Simulation summary

According to PET-MAD-S 1.6 (machine-learned potential), Nb4AsP3 (space group Cm, no. 8) ((100)-plane biaxial strain: +0.8%) has an average volume per atom of 16.5 Å³ per atom. According to GFN1-xTB (tight binding), a 2D sheet of MoSSe has an average in-plane Young's modulus of the sheet of 76.31 N/m. According to PET-OMat-S (machine-learned potential), cubic ZnTe ((001)-plane biaxial strain: -1%) has an energy relative to the unstrained structure of 0.981 meV atom⁻¹ and an average of the two in-plane principal stresses (tension taken as positive) of -0.538 GPa. At the PBE+D3(BJ) level, Hf2S2SeTe (space group Pm, no. 6) shows a DOS within ~0.4 eV of EF of 0.328 states/eV per atom. According to PBE+D3(BJ), ZrMo2O8 (space group P-3m1, no. 164) has an ε(0) of 12.3. According to DFT-LDA, ZrTi2Zn2Sn2 (space group Fmmm, no. 69) has a ΔHf of -0.36 eV per atom. According to DFT (PBEsol), a 2D sheet of HfTiMoS6 has a net magnetic moment μ of 0.10 Bohr magnetons per atom. According to r2SCAN meta-GGA, PbVO3 (space group P4mm) (+2.25% biaxial strain in the (001) plane, other dimensions held) has a max. atomic spin moment ms of 1.001 Bohr magnetons, an energy relative to the unstrained structure of 10.20 meV atom⁻¹ and an average of the two in-plane principal stresses (tension taken as positive) of 5.460 GPa. According to DFT (PBE), SrSnCrNbO6 (space group F-43m, no. 216) (remark: not the ground state) has a ΔHf of -2.30 eV per atom. According to DFT (PBEsol), VTi3Si2Ge2 (space group Pm) (+2.4% biaxial strain in the (010) plane) has an average volume per atom of 15.1 Å³ per atom. According to r2SCAN meta-GGA, NiTi2As2O10 (space group P21/c) has a max. atomic spin moment ms of 1.690 Bohr magnetons. At the PBE+D3(BJ) level, 6R-TaSe2 (space group R3m, no. 160) (initial structure: R3m, variant 2) shows a c-axis resistivity scaling figure of merit (ρ0λ) of 58.05 10⁻¹⁶ Ω m² and an energy relative to the 2H phase of -6.56 meV atom⁻¹.